Formula & Space group & Theory & Highest nuclear quadrupole resonance frequency of ⁹³Nb [MHz] \\
\hline
Nb2CAs MAX phase & - & r2SCAN+rVV10 & 1.81 \\
NbMo2Al & Ama2 & r2SCAN+rVV10 & 14.87 \\